DFT results

B3LYP-D4/C-PCM with no outer waters predicts that aqueous C4H3O5³⁻ (singlet; ligand, in any protonation state: L-malate) has a largest harmonic wavenumber of 3097 cm⁻¹.

r2SCAN gives a Zn atom (neighbours O at 1.90, 1.91 and 1.97 Å; H at 1.78 Å; nearest metal Zn at 2.78 Å; 1.78 Å from the defect) at an O vacancy holding one H (charge +1; as H on metal; the missing O was bonded to 1 In and 3 Zn; nearest metals Zn at 1.9 Å, In at 1.9 Å, Zn at 2.0 Å, Zn at 3.1 Å and Zn at 3.2 Å) in a-InGaZnO4 at a low density of 4.75 g/cm³ (remark: such values missed their lab check; a learned potential made the glass) a ⁶⁷Zn quadrupole coupling C_Q (eQV_zz/h) of 25.7 MHz and a quadrupolar asymmetry parameter η_Q of 0.47.

B3LYP-D4/C-PCM with no outer waters predicts that aqueous-phase [RuOF5]− (octahedral, singlet) (remark: a closed shell was kept, though an open one is lower) has a bond distance R(Ru–F) of 1.913 Å and a d(Ru–O_oxo) of 1.622 Å.

ωB97M-V/C-PCM//B3LYP-D4 predicts that the oxidative attack of H2O2 together with HCl on the Si–Si bond of the silicon model cluster SiH2(SiH3)-SiH3 in water (3 further explicit waters, etchant at 1 mol/L, its parts already together, one-step oxidation) (remark: this method missed its lab check) has a complexation free energy at 25 °C (reactant complex minus separated reactants) of 33.0 kJ mol⁻¹, a Gibbs energy of the transition state relative to the separated reactants (2 Si-O bonds form, Si-Si breaks, O-O breaks and H transfer, 25 °C) of 142.6 kJ/mol and a ΔG of the product complex vs. separated reactants (25 °C) of -474.3 kJ mol⁻¹.

RPBE on rescaled PBEsol geometries predicts that a free-standing 1.4 nm thick (110) film of CoAl (Pm-3m) (7 atomic layers, 300 K, current along [001]) (remark: not checked against measurements) has a ballistic-limit G/W (chemical potential shift Δμ = -0.2 eV) of 12.5 G₀/nm, a ballistic-limit G/W (chemical potential shift Δμ = -0.1 eV) of 12.2 G₀/nm, a ballistic-limit G/W (chemical potential shift Δμ = +0.1 eV) of 10.9 G₀/nm and a ballistic-limit G/W (chemical potential shift Δμ = +0.2 eV) of 11.1 G₀/nm.

r2SCAN+rVV10 gives the reaction PhPO3H2 → C6H6O3P* + H* (by O-H scission; PhPO3H2 = phenylphosphonic acid) on bare Mo(110) (1.12 nm² cell) a Bader atomic charge of the H atom taking part in the reaction, at the transition state of 0.26 e.

HSE06-D3(BJ)//r2SCAN+rVV10 gives the reaction PH3(g) → PH2* + H* (dissociative adsorption; PH2 goes to the Si atom and H to the C atom) at an atom of a step's edge and a top atom bonded to it (bare Si and bare C) on otherwise H-passivated 4H-SiC(000-1) surface with bilayer-high steps (2.62 nm² cell) (remark: not checked against measurements) an E_ads of the unreacted molecule (negative = bound) of -1.00 eV and a ΔE_rxn from the separated reactants to the product of -3.12 eV.

PBEsol (partly with r2SCAN force constants) + T-matrix and Boltzmann transport gives N on O's site in monoclinic ZrO2 (P21/c) (threefold O site, charge -1, no free-carrier scattering, 1e20 defects/cm³, axes a < b < c) (remark: the same calculation in r2SCAN missed its lab check on dopants that give free carriers; the defect's scattering is probably a little low; the host's anharmonic force constants fit less well than usual) a lattice contribution to the thermal conductivity parallel to a at room temperature of 10.2 W/m-K, a lattice thermal conductivity along the b axis at room temperature of 12.2 W/m-K and a κ_ph (⊥ ab, T = 300 K) of 9.10 W/m-K.

HSE06 on r2SCAN geometries gives an O atom (bonded to 4 In; to 3 In and 1 Ga without the defect; 3.74 Å from the defect) at an O vacancy holding one H (charge -1; as H on metal; the missing O was bonded to 1 In, 1 Ga and 2 Zn; nearest metals Zn at 2.0 Å, In at 2.1 Å, Zn at 2.3 Å, Ga at 2.4 Å and Zn at 2.9 Å) in non-crystalline In–Ga–Zn oxide with [In]:[Ga]:[Zn] = 5:1:6 (remark: such values missed their lab check; a learned potential made the glass; it may ionize in a larger cell; metals trap two of the electrons, and in HSE06 such forms are almost never as stable as charge +1) an electric quadrupole coupling constant C_Q of the O-17 nucleus of -2.12 MHz.

ωB97M-V/SMD//B3LYP-D4 predicts that the second transition state in the aqueous cleavage of the Al-O bond of Al(OH)2(H2O)-OSi(OH)3 (a cluster model of a silicate of Al) by HF (3 further explicit waters, etchant at 1 mol/L, a path on which the metal first binds the new group; at this point: H transfer) has a bond order (Wiberg) of the Al–O linkage to the departing fragment of 0.40, a charge of the central Al in Knizia's intrinsic atomic orbital scheme of 1.51 e and a leaving O atom charge (IAO) of -0.97 e.

r2SCAN-D4//ωB97X-D3(BJ) predicts that gaseous RhOBr (name: bromooxorhodium) (remark: not checked against measurements; a ground state's spin is unsure) has an IE_ad of 9.43 eV.

PBE0-D3(BJ) gives the gas-phase reaction Sn(OtBu)4 + H2O → Sn(OH)(OtBu)3 + tBuOH (remark: not checked against measurements; the saddle lies below the separated products; the barrier from the reactants' complex may be much higher) a single-step enthalpy of the transition state relative to separated reactants at 298 K of 4.8 kJ mol⁻¹ and an entropy of the transition state relative to the separated reactants at 298 K and 1 bar, single step of -157 J/(mol K).

rev-vdW-DF2 on r2SCAN+rVV10 geometries predicts that the reaction Si-N + H2 → Si-H + H-N of one molecule with one Si-N bond in silicon-rich amorphous SiN:H network in which H makes up 13% of the atoms (Si52N56H16 cell) (at one 1.79 Å bond picked for a low transition state, with the attacked Si bonded to 2 N and 2 Si, and the leaving N to 3 Si at angles of 112° and 115° to the bond) (remark: the same calculation in r2SCAN+rVV10 missed its lab check on reaction energies; the glass is a bond-switching model; the attacked bond doesn't fully break) has an E(product) − E(empty glass) − E(free molecule) of 0.75 eV.

PBEsol predicts that the band of the O-H stretch of OH bonded to two Hf (one mode per cell) at the reacting site after the step OH* + CF3COOH → O2CCF3* + H2O on hydroxylated monoclinic HfO2(-111) with terminal and bridging OH densities of 2.3 and 2.3 nm⁻² respectively (1.3 nm² cell) (remark: such values missed their lab check in r2SCAN+rVV10; the product may have lower forms) has a harmonic frequency of 3697 cm⁻¹.

r2SCAN-D4/SMD//B3LYP-D4 with no outer waters gives the aqueous conversion of [Zr(O2)2(H2O)4] (distorted dodecahedral, singlet, ligand bound by 4 O) to [Zr(HO2)(O2)(OH)(H2O)2] (pentagonal bipyramidal, singlet, ligand bound by 3 O and 1 OH, protonated at coordinated O) (balanced by liquid water; ligand, in any protonation state: peroxide) (remark: not checked against measurements) a change in standard Gibbs free energy at 25 °C of 5.8 kJ mol⁻¹.

harmonic transition-state theory on RPBE//rev-vdW-DF2 gives the reaction Ru(EtCp)(dmpd)* → Ru(cyclo[C(CHCH3)CHCHCHCH])(dmpd)* + H* on Ru(0001) precovered with 0.6 dmpd per nm² (1.59 nm² cell, dmpd: 2,4-dimethylpentadienyl) (remark: may be too fast, as any rise to the separated fragments isn't counted; the reactant is unbound in this method, so this means little) a log10 k_fwd (s⁻¹) at 200 °C of 7.1, a log10 k_fwd (s⁻¹) at 300 °C of 8.1 and a log10 k_fwd (s⁻¹) at 400 °C of 8.8.